Sc5HfAu6 [Immm] was studied in DFT-r2SCAN, where its ε′(633 nm) equals -2.1 and its imaginary part of the dielectric function at 633 nm equals 7.9. BaAg2Ga2 [I4/mmm] was studied in DFT-r2SCAN, where its ε′(633 nm) equals -8.7 and its imaginary part of the dielectric function at 633 nm equals 15. YHgPb2 [P4/mmm] was studied in DFT-r2SCAN, where its ε′(633 nm) equals -14 and its imaginary part of the dielectric function at 633 nm equals 20. ZrAt2Cl [Cmcm] was studied in r2SCAN+rVV10, where its ε′(633 nm) equals 5.4 and its imaginary part of the dielectric function at 633 nm equals 0.46. Sr3Au4Zn2 [C2/m] was studied in DFT-r2SCAN, where its ε′(633 nm) equals -5.8 and its imaginary part of the dielectric function at 633 nm equals 12. ordered Hf0.5Ti0.5C [R-3m] was studied in DFT-r2SCAN, where its ε′(633 nm) equals 4.8 and its imaginary part of the dielectric function at 633 nm equals 16. Within DFT-r2SCAN, ScNiAuIn [F-43m] is found to have an ε′(633 nm) of -4.6 and an imaginary part of the dielectric function at 633 nm of 11. Ag6GeO4(SO4) [I41/amd] was studied in DFT-r2SCAN, where its ε′(633 nm) equals 6.3 and its imaginary part of the dielectric function at 633 nm equals 1.1. TiNiRhIn [F-43m] was studied in DFT-r2SCAN, where its ε′(633 nm) equals 5.1 and its imaginary part of the dielectric function at 633 nm equals 20. Pd6AuZn [C2/m] was studied in DFT-r2SCAN, where its ε′(633 nm) equals -11 and its imaginary part of the dielectric function at 633 nm equals 20. YZrGa4 [I-4m2] was studied in DFT-r2SCAN, where its ε′(633 nm) equals 8.5 and its imaginary part of the dielectric function at 633 nm equals 19. Within DFT-r2SCAN, Ti3Mn [Cmcm] is found to have an ε′(633 nm) of 1.8 and an imaginary part of the dielectric function at 633 nm of 17. Within DFT-r2SCAN, Rh4IrZn [Pmmm] is found to have an ε′(633 nm) of -33 and an imaginary part of the dielectric function at 633 nm of 33. Within DFT-r2SCAN, SrCaCuGeSi2 [Fmmm] is found to have an ε′(633 nm) of 13 and an imaginary part of the dielectric function at 633 nm of 12. Sr2PtAl [R3m] was studied in r2SCAN+rVV10, where its ε′(633 nm) equals -6.0 and its imaginary part of the dielectric function at 633 nm equals 7.1. Nb2PtSe2S4 [C2/m] was studied in r2SCAN+rVV10, where its ε′(633 nm) equals 10 and its imaginary part of the dielectric function at 633 nm equals 7.1. Within DFT-r2SCAN, CaYCu4 [Immm] is found to have an ε′(633 nm) of -11 and an imaginary part of the dielectric function at 633 nm of 10. CaYCuZn [F-43m] was studied in DFT-r2SCAN, where its ε′(633 nm) equals -2.4 and its imaginary part of the dielectric function at 633 nm equals 5.2. ordered Ta0.875Nb0.125 [I4/mmm] was studied in DFT-r2SCAN, where its ε′(633 nm) equals -4.1 and its imaginary part of the dielectric function at 633 nm equals 6.9. Within DFT-r2SCAN, ZrAgAu2 [Pmmn] is found to have an ε′(633 nm) of -1.1 and an imaginary part of the dielectric function at 633 nm of 19. Ti6BTe2 [P-62m] was studied in DFT-r2SCAN, where its ε′(633 nm) equals -1.2 and its imaginary part of the dielectric function at 633 nm equals 22. Ba2Ru4Ge3As [Amm2] was studied in DFT-r2SCAN, where its ε′(633 nm) equals 6.4 and its imaginary part of the dielectric function at 633 nm equals 12. Within DFT-r2SCAN, alpha-PdBi2 [C2/m] is found to have an ε′(633 nm) of -8.3 and an imaginary part of the dielectric function at 633 nm of 28. Within DFT-r2SCAN, La5Ge5Si2 [C2/m] is found to have an ε′(633 nm) of 2.5 and an imaginary part of the dielectric function at 633 nm of 22.